1. SrGa2O4 [Pnma]: r2SCAN meta-GGA v_sat (textbook estimate) 1.66 10⁵ m/s